DFT results

| crystal | symmetry | system | functional | remark | result |
|---|---|---|---|---|---|
| In4Co4BiSb3 | P-43m | -1% uniaxial strain along [110] | r2SCAN | - | D(E) averaged from about 0.4 eV below to about 0.4 eV above E_F 0.740 states/eV per atom; strain energy 0.591 meV atom⁻¹; uniaxial stress (tension positive) -0.984 GPa |
| Co2NiP6Si3 | C2 | - | LDA | - | D(E) averaged from about 0.4 eV below to about 0.4 eV above E_F 0.462 states/eV per atom |
| Ta2As3P | P1 | - | GAM | - | D(E) averaged from about 0.4 eV below to about 0.4 eV above E_F 0.159 states/eV per atom; ΔE_mix vs. C2/m TaP2 and C2/m TaAs2 25.22 meV atom⁻¹ |
| aluminum indium arsenide Al5InAs6 | P-31m | uniaxial strain ∥ [1-100]: -3% | SCAN | - | D(E) averaged from about 0.4 eV below to about 0.4 eV above E_F 0.264 states/eV per atom |
| copper aluminum gallium sulfide Cu4AlGaS6 | Cm | biaxial ε_∥ = +1.2%, (001) plane | LDA | - | D(E) averaged from about 0.4 eV below to about 0.4 eV above E_F 0.518 states/eV per atom |
| C2GeSi11 | R3m | uniaxial strain ∥ [0001]: -2.4%, transverse dimensions constant | r2SCAN | - | D(E) averaged from about 0.4 eV below to about 0.4 eV above E_F 0.073 states/eV per atom; strain energy 8.542 meV atom⁻¹; uniaxial stress (tension positive) -6.636 GPa |
| D022 NbAl3 | I4/mmm | - | BEEF-vdW | - | D(E) averaged from about 0.4 eV below to about 0.4 eV above E_F 0.182 states/eV per atom |
| intermetallic NiPt3Al8 | Pm-3m | - | HSE06 | doubtful | D(E) averaged from about 0.4 eV below to about 0.4 eV above E_F 0.291 states/eV per atom |
| titanium iridium silicide Ti2IrSi2 | Immm | - | PBEsol | doubtful: the average over energy may be far from the value at the Fermi level itself, and can even change the other way | D(E) averaged from about 0.4 eV below to about 0.4 eV above E_F 0.727 states/eV per atom |
| magnesium cobalt phosphide MgCo6P4 | P-6m2 | - | r2SCAN | - | D(E) averaged from about 0.4 eV below to about 0.4 eV above E_F 0.543 states/eV per atom |
| lanthanum hafnium zirconium germanide La4Hf3ZrGe4 | C2/m | - | r2SCAN | - | D(E) averaged from about 0.4 eV below to about 0.4 eV above E_F 1.156 states/eV per atom; highest Gamma-point phonon wavenumber of the calculated cell 193.6 1/cm; ΔE_mix vs. I4/mmm LaZrGe and I4/mmm LaHfGe 0.555 meV atom⁻¹ |
| AgC4N4Pd | Cmcm | - | LDA | - | D(E) averaged from about 0.4 eV below to about 0.4 eV above E_F 0.273 states/eV per atom |
| intermetallic HfPtZn | P-62m | - | PBEsol | - | D(E) averaged from about 0.4 eV below to about 0.4 eV above E_F 0.578 states/eV per atom; highest Gamma-point phonon wavenumber of the calculated cell 209.2 1/cm |
| barium cadmium germanide BaCd2Ge2 | Fmmm | - | HISS | - | D(E) averaged from about 0.4 eV below to about 0.4 eV above E_F 0.202 states/eV per atom |
| barium strontium nickel silicide BaSrNi2Si2 | Imma | - | AM05 | - | D(E) averaged from about 0.4 eV below to about 0.4 eV above E_F 0.698 states/eV per atom |
| SrCaPt2Ga | C2 | - | WC | - | D(E) averaged from about 0.4 eV below to about 0.4 eV above E_F 0.427 states/eV per atom |
| In4Al2N5As | P3m1 | - | HSE06 | - | D(E) averaged from about 0.4 eV below to about 0.4 eV above E_F 0.036 states/eV per atom |
| Ga4In2La2PdPt | C222 | - | LDA | - | D(E) averaged from about 0.4 eV below to about 0.4 eV above E_F 0.479 states/eV per atom |
| magnesium copper oxide MgCuO2 | Cmme | - | HSE06 | - | D(E) averaged from about 0.4 eV below to about 0.4 eV above E_F 0.174 states/eV per atom |
| BaCa3Zn2 | P4mm | - | PBEsol | - | D(E) averaged from about 0.4 eV below to about 0.4 eV above E_F 0.862 states/eV per atom |
| HfZr5N6 | P-6m2 | - | r2SCAN | - | D(E) averaged from about 0.4 eV below to about 0.4 eV above E_F 0.258 states/eV per atom |
| strontium tungsten aluminum oxide Sr2WAlO6 | Fm-3m | - | r2SCAN | - | D(E) averaged from about 0.4 eV below to about 0.4 eV above E_F 0.427 states/eV per atom; highest Gamma-point phonon wavenumber of the calculated cell 862.3 1/cm |
| Ti6CN5 | P-31m | - | HSE06 | - | D(E) averaged from about 0.4 eV below to about 0.4 eV above E_F 0.217 states/eV per atom |
| AsBiLa3Sb | C2/c | under 0.5 GPa | PBEsol | - | D(E) averaged from about 0.4 eV below to about 0.4 eV above E_F 0.221 states/eV per atom |
| tin bismuth selenide Sn3Bi2Se6 | P-31m | - | LDA+SOC | - | D(E) averaged from about 0.4 eV below to about 0.4 eV above E_F 0.172 states/eV per atom |
| Ta3TiV2C6 | P3m1 | - | r2SCAN+SOC | - | D(E) averaged from about 0.4 eV below to about 0.4 eV above E_F 0.389 states/eV per atom |
| Cr3Mo2WB6 | C2 | - | rev-vdW-DF2 | - | D(E) averaged from about 0.4 eV below to about 0.4 eV above E_F 0.617 states/eV per atom |
| CaMgRh2O2 | Fmmm | - | HSE06 | - | D(E) averaged from about 0.4 eV below to about 0.4 eV above E_F 0.288 states/eV per atom |
| strontium cobalt palladium nitride Sr2CoPdN | P4/mmm | - | PBEsol | - | D(E) averaged from about 0.4 eV below to about 0.4 eV above E_F 0.462 states/eV per atom |
| NPSc2 | P4/mmm | - | r2SCAN | - | D(E) averaged from about 0.4 eV below to about 0.4 eV above E_F 0.071 states/eV per atom; highest Gamma-point phonon wavenumber of the calculated cell 459.8 1/cm |
| intermetallic Ti3NbPdPt | I4/mmm | - | WC+SOC | - | D(E) averaged from about 0.4 eV below to about 0.4 eV above E_F 1.188 states/eV per atom |
| CGe8Si3 | P3m1 | - | HSEsol | - | D(E) averaged from about 0.4 eV below to about 0.4 eV above E_F 0.057 states/eV per atom |